With HSE06 + transition-state theory with a kT/h prefactor, we obtain for a Si dangling bond (backed by two O and one Si) near the interface of SiO2 on Si0.75Ge0.25(110) strained to Si (1.4 Å into the amorphous SiO2 from interface 1, total charge 0, reaction: Si-H + H2O → Si-OH + H2) (remark: one path at one site in one model; the products have a lower arrangement; not checked against measurements) a log10(k$_{rev}$/s⁻¹) with zero-point energy correction at 125 °C of -9.1 and a log10(k$_{rev}$/s⁻¹) with zero-point energy correction at 400 °C of 0.1.